Computed values

LaTi2SnC [No. 123] / PET-OMat-S (machine-learned potential) / bulk modulus 92 GPa